[Ti(H2O)6]^3+ + NH3 <=> [Ti(NH3)(H2O)5]^3+ + H2O (aqueous)
functional: r2SCAN-D4/SMD//B3LYP-D4 with no outer waters
remark: the same calculation in ωB97M-V/SMD missed its lab check; the method's mean absolute error on like measurements is 8.8 log units
log10 of the binding constant at 25 °C: 4.4

aqueous complex formation ([Ni(H2O)6]^2+ + HO2^- = [Ni(HO2)(H2O)5]^+ + H2O), ligand, in any protonation state: peroxide
functional: r2SCAN-D4/SMD//B3LYP-D4 with no outer waters
remark: the same calculation in ωB97M-V/SMD missed its lab check; the method's mean absolute error on like measurements is 8.8 log units
log10 of the binding constant at 25 °C: 13.2

aqueous complex formation ([Zn(H2O)6]^2+ + C2H7NO = [Zn(C2H7NO)(H2O)4]^2+ + 2 H2O), ligand, in any protonation state: ethanolamine
functional: ωB97M-V/C-PCM//B3LYP-D4 with no outer waters
remark: the same calculation in ωB97M-V/SMD missed its lab check
log10 of the binding constant at 25 °C: 7.8

[ZrCl3(H2O)4]⁺(aq) + Cl⁻(aq) ⇌ [ZrCl4(H2O)2](aq) + 2 H2O
functional: ωB97M-V/SMD//B3LYP-D4 with 12 explicit outer waters plus a DLPNO-CCSD(T) correction found without them
remark: the same calculation in ωB97M-V/SMD missed its lab check; the method's mean absolute error on like measurements is 2.3 log units
log10 of the binding constant at 25 °C: -3.9

complex formation equilibrium C7H6N2 + [Ni(H2O)6]²⁺ ⇌ [Ni(C7H6N2)(H2O)5]²⁺ + H2O in aqueous medium, ligand, in any protonation state: benzimidazole
functional: ωB97M-V/C-PCM//B3LYP-D4 with no outer waters
remark: the same calculation in ωB97M-V/SMD missed its lab check
log10 of the binding constant at 25 °C: 4.5

the aqueous equilibrium [Sc(HO2)(H2O)5]²⁺ + HO2⁻ ⇌ [Sc(HO2)2(H2O)4]⁺ + H2O, ligand, in any protonation state: peroxide
functional: LC-ωPBE-D3(BJ)/SMD//B3LYP-D4 with no outer waters
remark: the same calculation in ωB97M-V/SMD missed its lab check; the method's mean absolute error on like measurements is 8.8 log units
log10 of the binding constant at 25 °C: 14.1

complex formation equilibrium C2H3N3 + [Mn(H2O)6]²⁺ ⇌ [Mn(C2H3N3)(H2O)5]²⁺ + H2O in aqueous medium, ligand, in any protonation state: 1,2,4-triazole
functional: r2SCAN-D4/SMD//B3LYP-D4 with 12 explicit outer waters
remark: the same calculation in ωB97M-V/SMD missed its lab check; the method's mean absolute error on like measurements is 1.9 log units
log10 of the binding constant at 25 °C: 2.6

the aqueous equilibrium [Ru(H2O)6]³⁺ + C4H4O6²⁻ ⇌ [Ru(C4H4O6)(H2O)4]⁺ + 2 H2O, ligand, in any protonation state: L-tartrate
functional: LC-ωPBE-D3(BJ)/SMD//B3LYP-D4 with no outer waters
remark: the same calculation in ωB97M-V/SMD missed its lab check; the method's mean absolute error on like measurements is 8.8 log units
log10 of the binding constant at 25 °C: 23.9

[Ru(H2O)6]^3+ + C2H6O7P2^2- = [Ru(C2H6O7P2)(H2O)4]^+ + 2 H2O (aqueous), ligand, in any protonation state: 1-hydroxyethane-1,1-diphosphonate
functional: PBE0-D3(BJ)/SMD//B3LYP-D4 with no outer waters
remark: the same calculation in ωB97M-V/SMD missed its lab check; the method's mean absolute error on like measurements is 8.8 log units
log10 of the binding constant at 25 °C: 27.6

aqueous complexation reaction [In(H2O)6]³⁺ + C3H5O3⁻ = [In(C3H5O3)(H2O)4]²⁺ + 2 H2O, ligand, in any protonation state: L-lactate
functional: PBE0-D3(BJ)/SMD//B3LYP-D4 with no outer waters
remark: the same calculation in ωB97M-V/SMD missed its lab check; the method's mean absolute error on like measurements is 8.8 log units
log10 of the binding constant at 25 °C: 9.8

the aqueous equilibrium [Au(H2O)4]³⁺ + Cl⁻ ⇌ [AuCl(H2O)3]²⁺ + H2O
functional: ωB97M-V/SMD//B3LYP-D4 with no outer waters
remark: this method missed its lab check; the method's mean absolute error on like measurements is 8.1 log units
log10 of the binding constant at 25 °C: 27.2
standard Gibbs energy of reaction at 25 °C: -155.5 kJ/mol

complex formation equilibrium C2H3N3 + [Ru(H2O)6]²⁺ ⇌ [Ru(C2H3N3)(H2O)5]²⁺ + H2O in aqueous medium, ligand, in any protonation state: 1,2,4-triazole
functional: LC-ωPBE-D3(BJ)/SMD//B3LYP-D4 with no outer waters
remark: the same calculation in ωB97M-V/SMD missed its lab check; the method's mean absolute error on like measurements is 8.8 log units
log10 of the binding constant at 25 °C: 8.7

complex formation equilibrium NH3 + [Ru(NH3)5(H2O)]²⁺ ⇌ [Ru(NH3)6]²⁺ + H2O in aqueous medium
functional: LC-ωPBE-D3(BJ)/SMD//B3LYP-D4 with no outer waters
remark: the same calculation in ωB97M-V/SMD missed its lab check; the method's mean absolute error on like measurements is 8.8 log units
log10 of the binding constant at 25 °C: 7.1

the aqueous equilibrium [Ag(H2O)4]⁺ + C2H3O2⁻ ⇌ [Ag(C2H3O2)(H2O)2] + 2 H2O, ligand, in any protonation state: acetate
functional: ωB97M-V/SMD//B3LYP-D4 with 12 explicit outer waters
remark: this method missed its lab check; the method's mean absolute error on like measurements is 1.8 log units
log10 of the binding constant at 25 °C: 0.0
standard Gibbs energy of reaction at 25 °C: 0.2 kJ/mol

the aqueous equilibrium [Ag(H2O)5]⁺ + C2H8N2 ⇌ [Ag(C2H8N2)(H2O)2]⁺ + 3 H2O, ligand, in any protonation state: ethylenediamine
functional: DLPNO-CCSD(T)/CBS//B3LYP-D4 plus ωB97M-V/SMD solvation with no outer waters
remark: the same calculation in ωB97M-V/SMD missed its lab check; the method's mean absolute error on like measurements is 9.5 log units; a structure keeps a stray imaginary mode
log10 of the binding constant at 25 °C: 10.5

[Ir(NH3)5(H2O)]^3+ + NH3 <=> [Ir(NH3)6]^3+ + H2O (aqueous)
functional: LC-ωPBE-D3(BJ)/SMD//B3LYP-D4 with no outer waters
remark: the same calculation in ωB97M-V/SMD missed its lab check; the method's mean absolute error on like measurements is 8.8 log units
log10 of the binding constant at 25 °C: 12.3

aqueous complex formation ([Pd(H2O)4]^2+ + C3H3N2^- = [Pd(C3H4N2)(OH)(H2O)2]^+ + H2O), ligand, in any protonation state: imidazole
functional: DLPNO-CCSD(T)/CBS//B3LYP-D4 plus ωB97M-V/SMD solvation with no outer waters
remark: the same calculation in ωB97M-V/SMD missed its lab check; the method's mean absolute error on like measurements is 9.5 log units
log10 of the binding constant at 25 °C: 33.0

aqueous complex formation ([Cu(H2O)6]^2+ + C2H7NO = [Cu(C2H7NO)(H2O)4]^2+ + 2 H2O), ligand, in any protonation state: ethanolamine
functional: ωB97M-V/SMD//B3LYP-D4 with no outer waters
remark: this method missed its lab check; the method's mean absolute error on like measurements is 8.1 log units
log10 of the binding constant at 25 °C: 10.4
standard Gibbs energy of reaction at 25 °C: -59.1 kJ/mol

complex formation equilibrium NH2OH + [Pd(NH2OH)(H2O)3]²⁺ ⇌ [Pd(NH2OH)2(H2O)2]²⁺ + H2O in aqueous medium, ligand, in any protonation state: hydroxylamine
functional: DLPNO-CCSD(T)/CBS//B3LYP-D4 plus ωB97M-V/SMD solvation with no outer waters
remark: the same calculation in ωB97M-V/SMD missed its lab check; the method's mean absolute error on like measurements is 9.5 log units
log10 of the binding constant at 25 °C: 10.3

aqueous equilibrium [Fe(CN)5(H2O)]²⁻ + CN⁻ ⇌ [Fe(CN)6]³⁻ + H2O, ligand, in any protonation state: cyanide
functional: PBE0-D3(BJ)/SMD//B3LYP-D4 with no outer waters
remark: the same calculation in ωB97M-V/SMD missed its lab check; the method's mean absolute error on like measurements is 8.8 log units; a species' energy may be somewhat high, as it was relaxed in another filling of its open shell
log10 of the binding constant at 25 °C: 14.3

ligand exchange reaction [Ga(H2O)6]³⁺ + C3H3N2⁻ → [Ga(C3H4N2)(OH)(H2O)4]²⁺ + H2O in water, ligand, in any protonation state: imidazole
functional: ωB97M-V/SMD//B3LYP-D4 with no outer waters
remark: this method missed its lab check; the method's mean absolute error on like measurements is 8.1 log units
log10 of the binding constant at 25 °C: 27.0
standard Gibbs energy of reaction at 25 °C: -153.8 kJ/mol

reaction [Cu(H2O)4]⁺ + C3H4N2 ⇌ [Cu(C3H4N2)(H2O)3]⁺ + H2O in aqueous solution, ligand, in any protonation state: pyrazole
functional: ωB97M-V/SMD//B3LYP-D4 with no outer waters
remark: this method missed its lab check; the method's mean absolute error on like measurements is 8.1 log units
log10 of the binding constant at 25 °C: 4.6
standard Gibbs energy of reaction at 25 °C: -26.1 kJ/mol

the aqueous equilibrium [Pd(H2O)4]²⁺ + C2H8N2 ⇌ [Pd(C2H8N2)(H2O)2]²⁺ + 2 H2O, ligand, in any protonation state: ethylenediamine
functional: LC-ωPBE-D3(BJ)/SMD//B3LYP-D4 with no outer waters
remark: the same calculation in ωB97M-V/SMD missed its lab check; the method's mean absolute error on like measurements is 8.8 log units
log10 of the binding constant at 25 °C: 34.2

reaction of [In(HO2)2(H2O)5]⁺ with HO2⁻ in water yielding dissolved [In(HO2)3(H2O)3] plus 2 H2O, ligand, in any protonation state: peroxide
functional: DLPNO-CCSD(T)/CBS//B3LYP-D4 plus ωB97M-V/SMD solvation with no outer waters
remark: the same calculation in ωB97M-V/SMD missed its lab check; the method's mean absolute error on like measurements is 9.5 log units
log10 of the binding constant at 25 °C: 16.9